Simulation summary

| compound | system | theory | remark | highest filled level relative to the polar Pca21 film's (aligned at the anions) [eV] | lowest empty level relative to the polar Pca21 film's (aligned at the anions) [eV] |
|---|---|---|---|---|---|
| P42/nmc-phase ZrO2 whose cation sites are 6.25% Ga and whose O sites are 1.56% vacant, the vacancies compensating the dopant | Zr30Ga2O63 SQS supercell, one configuration, matched to the polar phase's (111) plane at +2% biaxial strain, own lowest-energy orientation | HSE06 on r²SCAN+rVV10 geometries | not checked against measurements; the tetragonal cell is distorted, and is tetragonal only on average | -0.13 | 0.25 |
| Gd-doped m-HfO2 (P21/c), 12.5 cat% Gd, with 3.12% compensating O vacancies | Hf28Gd4O62 SQS supercell, one configuration, matched to the polar phase's (001) plane at -2% biaxial strain, own lowest-energy orientation | HSE06 on r²SCAN+rVV10 geometries | not checked against measurements; 4f levels left out | -0.10 | -0.18 |
| tetragonal Hf0.5Zr0.5O2:Sn (P42/nmc, Sn at 6.25% of cations) | Hf15Zr15Sn2O64 SQS supercell, one configuration, matched to the polar phase's (111) plane at 0% biaxial strain, own lowest-energy orientation | HSE06 on r²SCAN+rVV10 geometries | not checked against measurements | -0.15 | 0.22 |
| P42/nmc-phase ZrO2 whose cation sites are 6.25% Lu and whose O sites are 1.56% vacant, the vacancies compensating the dopant | Zr30Lu2O63 SQS supercell, one configuration, matched to the polar phase's (111) plane at +2% biaxial strain, own lowest-energy orientation | HSE06 on r²SCAN+rVV10 geometries | not checked against measurements | -0.13 | 0.54 |
| tetragonal (P42/nmc) ZrO2 with Zn on 3.12% of the cation sites and compensating vacancies on 1.56% of the O sites | clamped to the polar phase's (111) plane at +2% biaxial strain, in its own lowest orientation, one quasi-random Zr31ZnO63 cell | HSE06 on r²SCAN+rVV10 geometries | not checked against measurements; the tetragonal cell is distorted, and is tetragonal only on average | -0.09 | 0.30 |
| polar orthorhombic (Pca21) ZrO2 with Be on 3.12% of the cation sites and compensating vacancies on 1.56% of the O sites | clamped to the polar phase's (111) plane at +2% biaxial strain, in its own lowest orientation, one quasi-random Zr31BeO63 cell | HSE06 on r²SCAN+rVV10 geometries | not checked against measurements | 0.00 | 0.00 |
| antipolar orthorhombic Pbca HfO2 with an erbium cation fraction of 6.25% and a compensating oxygen-vacancy concentration of 1.56% of O sites | Hf30Er2O63 SQS supercell, one configuration, matched to the polar phase's (001) plane at 0% biaxial strain, own lowest-energy orientation | HSE06 on r²SCAN+rVV10 geometries | not checked against measurements; 4f levels left out | -0.12 | 0.46 |
| P42/nmc-phase ZrO2 whose cation sites are 6.25% Er and whose O sites are 1.56% vacant, the vacancies compensating the dopant | Zr30Er2O63 SQS supercell, one configuration, matched to the polar phase's (111) plane at +2% biaxial strain, own lowest-energy orientation | HSE06 on r²SCAN+rVV10 geometries | not checked against measurements; the tetragonal cell is distorted, and is tetragonal only on average; 4f levels left out | -0.07 | 0.62 |
| ZrO2 + 12.5 at.% Ce (cation basis), orthorhombic Pbca, antipolar | Zr28Ce4O64 SQS supercell, one configuration, matched to the polar phase's (111) plane at +2% biaxial strain, own lowest-energy orientation | HSE06 on r²SCAN+rVV10 geometries | not checked against measurements | -0.04 | 0.01 |